We ran ωB97X-D3(BJ) on the gas-phase protolysis Nb((CH3)3CN)(N(CH3)2)3 + HI → Nb((CH3)3CN)(N(CH3)2)2I + HN(CH3)2 and found that its d(Nb–I) of the new bond in the first product is 2.69 Å, its Nb–I Mayer bond order in the first product (new bond) is 0.94, its Hirshfeld stockholder charge on the first product's niobium atom is 0.69 e, its newly formed H–N bond distance in product 2 is 1.01 Å and its MBO(H–N) for the new bond in the second product is 0.98.